First-principles data

Mg2HfSe4 [P4_122] | r2SCAN+rVV10 | G-modulus: 22 GPa | Young's modulus of elasticity: 60 GPa
chalcopyrite-type CuPN2 | DFT (r2SCAN) | volumetric mass density: 5.32 g/cm³ | cohesive energy: 4.48 eV atom⁻¹
hexagonal WC [P-6m2], (20-21) surface | DFT (r2SCAN) | surface energy per unit area: 3.92 J m-2 [experiment: WC (P-6m2): mean surface energy = 2.8 J/m²]
RbYTi2O6 [P4/mmm] | hybrid DFT (HSE06) | calculated energy band gap: 4.29 eV
Zn3In2O6 [P21/m], (001) surface, slab: large | the study of adsorption in HSE06+D4 (starting from r2SCAN's structures) | CO adsorption energy (HSE06+D4): -0.22 eV
La2ZnSiN4 [I-4], (211) surface plane | DFT (r2SCAN) (remark: perhaps lowered by a distortion) | surface energy per unit area: 0.94 J m-2
YBiO4 [I4_1/amd] | DFT (r2SCAN) | formation energy per atom: -2.07 eV atom⁻¹
Ag8Ru8O27 [Pm] | DFT (r2SCAN) | V/N: 11.9 Å³/atom
Cs8Mo3O12(AsO4) [P2_1] | r2SCAN+U | bulk elastic modulus: 22 GPa
TaVB2 [Cmcm], single copper impurity atom | DFT (r2SCAN) | enthalpy of dissolution per Cu atom: 2.07 eV | enthalpy of solution of Cu at saturation: 2.07 eV | Cu impurity relaxation volume Ω_rel: 0.0 Å³ | heat of solution at saturation minus that from the element: 0.00 eV
ilmenite nickel titanate | DFT (r2SCAN) | calculated minimum direct band gap: 2.43 eV
Ir2Si3S3 [R-3], Vac_Ir⁰ center | DFT (r2SCAN) | vacancy-induced change in total magnetic moment: 1 μ_B